Calculations on interstitial O in Ca2Mg(PO4)2·2H2O (space group P-1) with r2SCAN with HSE06 band edges yield a number of unpaired electrons (q = +1) of 1, a number of unpaired electrons (q = 0) of 0.00 and a number of unpaired electrons (q = -2) of 0.00.
With r2SCAN with HSE06 band edges, we obtain for nitrogen replacing oxygen in monoclinic Al₄SiO₈ (space group C2/m, No. 12) (on the 4i (0.36, 0, 0.54) site) a number of unpaired electrons (q = +2) of 1, a number of unpaired electrons (q = +1) of 0.00, a number of unpaired electrons (q = 0) of 1 and a number of unpaired electrons (q = -1) of 0.00.
Calculations on the niobium vacancy in sulvanite-type copper niobium sulfide with r2SCAN with HSE06 band edges (remark: further charges may be stable) yield a number of unpaired electrons (q = +1) of 0.00, a number of unpaired electrons (q = 0) of 1, a number of unpaired electrons (q = -1) of 2 and a number of unpaired electrons (q = -2) of 3.
With r2SCAN with HSE06 band edges, we obtain for magnesium replacing gallium in tetragonal GaAgSiS₄ (space group I-4, No. 82) (remark: further charges may be stable) a number of unpaired electrons (q = 0) of 1 and a number of unpaired electrons (q = -1) of 0.00.
Calculations on the aluminum vacancy in cubic ordered Ga₀.₇₅Al₀.₂₅Sb (space group P-43m, No. 215) with r2SCAN+rVV10 with HSE06 band edges (remark: further charges may be stable) yield a number of unpaired electrons (q = -1) of 2, a number of unpaired electrons (q = -2) of 1 and a number of unpaired electrons (q = -3) of 0.00.
Calculations on a titanium interstitial defect in orthorhombic Si₂CN₄ (space group Aea2, No. 41) with r2SCAN with HSE06 band edges yield a number of unpaired electrons (q = +3) of 1, a number of unpaired electrons (q = +2) of 2, a number of unpaired electrons (q = +1) of 1, a number of unpaired electrons (q = 0) of 0.00, a number of unpaired electrons (q = -1) of 1 and a number of unpaired electrons (q = -2) of 0.00.
Calculations on nitrogen replacing oxygen in orthorhombic GaLa₃O₆ (space group Cmc2₁, No. 36) (4a site at (0, 0.45, 0.7)) with r2SCAN with HSE06 band edges yield a number of unpaired electrons (q = +3) of 2, a number of unpaired electrons (q = +2) of 1, a number of unpaired electrons (q = +1) of 0.00, a number of unpaired electrons (q = 0) of 1 and a number of unpaired electrons (q = -1) of 0.00.
With r2SCAN with HSE06 band edges, we obtain for a hydrogen interstitial defect in monoclinic Sr₄O₄Se₃ (space group Pm, No. 6) a number of unpaired electrons (q = +1) of 0.00, a number of unpaired electrons (q = 0) of 1 and a number of unpaired electrons (q = -1) of 0.00.
With r2SCAN with HSE06 band edges, we obtain for the rubidium vacancy in rhombohedral Pt₂RbS₃ (space group R-3m, No. 166) (remark: further charges may be stable) a number of unpaired electrons (q = 0) of 1 and a number of unpaired electrons (q = -1) of 0.00.
With r2SCAN with HSE06 band edges, we obtain for cadmium replacing silver in hexagonal AgSrP (space group P6₃/mmc, No. 194) a number of unpaired electrons (q = +1) of 0.00 and a number of unpaired electrons (q = 0) of 1.
With r2SCAN with HSE06 band edges, we obtain for chromium replacing copper in chalcopyrite CuBS₂ a number of unpaired electrons (q = +1) of 4 and a number of unpaired electrons (q = 0) of 5.
With r2SCAN with HSE06 band edges, we obtain for Zr vacancy in Pb3ZrTi2O9 (space group Pmm2) (remark: further charges may be stable) a number of unpaired electrons (q = 0) of 2, a number of unpaired electrons (q = -2) of 0.00 and a number of unpaired electrons (q = -4) of 0.00.